DFT results

When La2CuZrO6 (P2_1/m) is calculated with r2SCAN+U, the energy above hull is 24 meV/atom and the density is 6.60 g/cm³.
When CaRhCu4 (F-43m) is calculated with DFT (r2SCAN), the states at the Fermi level is 0.39 per eV per atom.
When MgZnSeS (R3m) is calculated with DFT (r2SCAN), the gap slope with pressure is 69.0 meV/GPa, the computed gap slope with log volume is -4.27 eV, the computed least direct gap slope with log volume is -4.27 eV and the hydrostatic bulk modulus is 61.9 GPa.
We ran r2SCAN shifted to the HSE06 gap on Ba2Hg(BO3)2 (C2/m) and found that its refractive index at 589 nm (along a) is 1.86, its refractive index at 589 nm (perpendicular to the ab plane) is 1.88 and its refractive index at 589 nm (along b) is 1.94.
When Ba2SbCl (Pnma) is calculated with r2SCAN+rVV10, the field gradient Vzz (Sb) is -3.99 ×10²¹ V/m², the field gradient's asymmetry (Sb) is 0.78, the quadrupole coupling size (Sb) is 52.3 MHz, the highest NQR line (Sb) is 14.4 MHz, the field gradient Vzz (Cl) is -1.30 ×10²¹ V/m² and the field gradient's asymmetry (Cl) is 0.52.
When Gd3Mg2Au3Al (Amm2) is calculated with DFT (r2SCAN), the mean Bader charge (Gd) is 1.50 e, the mean Bader charge (Mg) is 1.40 e, the mean Bader charge (Au) is -2.67 e and the mean Bader charge (Al) is 0.72 e.
When Ca2Pt4P3 (I-4m2) is calculated with DFT (r2SCAN), the states at the Fermi level per eV per atom of its element (Ca 3d) is 0.21, the states at the Fermi level per eV per atom of its element (Pt 5d) is 0.72 and the states at the Fermi level per eV per atom of its element (P 3p) is 0.46.
We ran r2SCAN+U on Ba2LuCu3O6 (P4/mmm) and found that its mean Bader charge (Ba) is 1.53 e, its mean Bader charge (Lu) is 2.22 e, its mean Bader charge (Cu) is 0.86 e and its mean Bader charge (O) is -1.31 e.
When Sc5NiPd4 (P4/mmm) is calculated with DFT (r2SCAN), the wavelength (dip in reflectance) is 450 nm and the reflectance (dip in reflectance) is 26 %.
We ran DFT (r2SCAN) on MgAuGa (Pnma) and found that its absorption of a small sphere in water (400 to 700 nm) is 15 μm²/μm³ and its absorption of a small sphere in water (700 to 1350 nm) is 3.3 μm²/μm³.
We ran DFT (r2SCAN) on Cs2Cr4O13 (P2_1/c) and found that its electron density of states mass is 17 m_e, its effective density of conduction states at 300 K is 1.7e+21 per cm³, its distance to the next conduction band is 0.00 eV, its hole density of states mass is 21 m_e, its effective density of valence states at 300 K is 2.4e+21 per cm³ and its distance to the next valence band is 0.00 eV.
We ran r2SCAN+rVV10 on Cs3Sn2GeBr9 (P-3m1) and found that its nearest neighbours (Ge–Br) is 2.75 Å, its nearest neighbours (Sn–Br) is 2.88 Å and its nearest neighbours (Cs–Br) is 3.99 Å.
When rhenium oxytetrafluoride (ReOF4) (C2/c) is calculated with r2SCAN+rVV10, the largest spin moment within a sphere is 0.34 μB and the best other order less best altermagnet is -0.1 meV per magnetic atom.
When Zr3Ti3NiAs2 (P-62m) is calculated with DFT (r2SCAN), the states at the Fermi level is 0.75 per eV per atom.
When Cs2CrP3O10 (P21/c) is calculated with r2SCAN+U shifted to the HSE06 gap, the refractive index at 589 nm (along b) is 1.60, the refractive index at 589 nm (at 38° from a) is 1.60 and the refractive index at 589 nm (at 32° from c) is 1.62.
We ran DFT (r2SCAN) on YSc2Se4 (P2/m) and found that its resistivity times mean free path along worst axis is 31.7 ×10⁻¹⁶ Ω m².
We ran r2SCAN+rVV10 on CsHgCl2 (I4/mmm) and found that its interband ε2 (0.5 eV) is 3.1, its interband ε2 (0.75 eV) is 2.1, its interband ε2 (1 eV) is 1.8, its interband ε2 (1.25 eV) is 1.7, its interband ε2 (1.5 eV) is 1.7 and its interband ε2 (2 eV) is 2.4.
We ran DFT (r2SCAN) on Li2CeF6 (P-31m) and found that its r2SCAN gap without the coupling is 3.16 eV.
When SrPt2P3 (P2_1/c) is calculated with DFT (r2SCAN), the field gradient Vzz (Sr) is -8.34 ×10²¹ V/m², the field gradient's asymmetry (Sr) is 0.52, the quadrupole coupling size (Sr) is 61.5 MHz and the highest NQR line (Sr) is 10.0 MHz.
When Na2MnNpS4 (P2/m) is calculated with DFT (r2SCAN), the net magnetic moment is 0.00 μB/atom.
When NaCdAlF6 (Pnma) is calculated with DFT (r2SCAN), the gap slope with pressure is 62.3 meV/GPa, the computed gap slope with log volume is -3.85 eV, the computed least direct gap slope with log volume is -3.56 eV and the hydrostatic bulk modulus is 61.7 GPa.
We ran DFT (r2SCAN) on CaNiAs (P6_3/mmc) and found that its nearest neighbours (Ni–As) is 2.30 Å and its nearest neighbours (Ca–Ni) is 3.12 Å.
We ran r2SCAN+U on RbNiScF6 (Imma) and found that its energy above hull is 30 meV/atom and its density is 3.44 g/cm³.
When K3EuF7 (Cm) is calculated with DFT (r2SCAN), the other spins edge below the valence band top is 0.10 eV and the other spins edge above the conduction band bottom is 3.79 eV.
We ran DFT (r2SCAN) on ThIr5 (P6/mmm) and found that its shear modulus is 104 GPa, its Young's modulus is 276 GPa, its Poisson ratio is 0.33, its density is 18.7 g/cm³, its hydrostatic bulk modulus is 264 GPa and its universal anisotropy index is 0.34.
We ran DFT (r2SCAN) on ZnTaO3F (P-1) and found that its bulk over shear modulus is 2.05, its longitudinal sound speed is 4.23 km/s, its transverse sound speed is 2.30 km/s, its mean sound speed is 2.57 km/s, its Debye temperature is 327 K and its minimum lattice thermal conductivity is 0.90 W/(m K).
We ran DFT (r2SCAN) on LiNbO3-type PbZnO3 (R3c) and found that its shear modulus is 57.6 GPa, its Young's modulus is 153 GPa, its Poisson ratio is 0.33, its density is 8.72 g/cm³, its hydrostatic bulk modulus is 146 GPa and its universal anisotropy index is 0.15.
When Y2Pt4InSi3 (P-4m2) is calculated with DFT (r2SCAN), the colour CIELAB (L*) is 72, the colour CIELAB (a*) is 6, the colour CIELAB (b*) is 2 and the colour CIELAB (C*) is 7.
We ran DFT (r2SCAN) on La3TaO7 (Cmmm) and found that its shear modulus is 74.6 GPa, its Young's modulus is 192 GPa, its Poisson ratio is 0.28, its density is 6.97 g/cm³, its hydrostatic bulk modulus is 142 GPa and its universal anisotropy index is 0.41.
We ran DFT (r2SCAN) on TiSnS2 (P6_3/mmc) and found that its magnetisation is 0.11 T and its spin polarisation at Fermi level is 55 %.
When TaRh5 (Cmmm) is calculated with DFT (r2SCAN), the shear modulus is 150 GPa, the Young's modulus is 381 GPa, the Poisson ratio is 0.27, the density is 13.5 g/cm³, the hydrostatic bulk modulus is 277 GPa and the universal anisotropy index is 0.37.
When Rb4HCl2F (P2/m) is calculated with r2SCAN+rVV10, the volume is 29.0 Å³/atom.